The etch step (*O)SiF3 + HCl(g) → *OH + SiClF3(g) (HCl breaking the last Si-O back bond; once the site has reacted with 2 HF) on amorphous SiO₂ with a surface concentration of 1.4 free –OH sites/nm² (at the Si that starts bonded to F at 1.56, F at 1.57, F at 1.58 and O at 1.59 Å, whose 1.59 Å bond breaks, 1.45 nm² cell) was studied in HSE06-D3(BJ)//r²SCAN+rVV10 with a ωB97M-V cluster correction (remark: r2SCAN+rVV10 missed its lab check on barriers; one patch of a glass that a learned potential made; one site of one small amorphous model; the surface is metastable, as it has a lower form), where its E(TS) − E(adsorbed reactants) equals 1.39 eV, its TS energy relative to isolated reactants equals 1.17 eV, its E_a,rev (from adsorbed products) equals 1.01 eV and its overall reaction barrier, taken as the greatest climb from any state to a later one on the energy profile including desorption equals 1.39 eV.
The etch step (*Ge)2(*GeH)Ge• + Br2(g) → (*Ge)2(*GeH)GeBr + Br(g) (the dangling bond taking Br from Br2) on Ge(100)(2×1) with two H atoms per dimer (one on each Ge) (1.28 nm² cell) was studied in r²SCAN+rVV10 (remark: this method missed its lab check on barriers; no saddle was found; semilocal DFT tends to lower or remove radicals' barriers), where its energy barrier measured from the path's initial state equals 0.00 eV.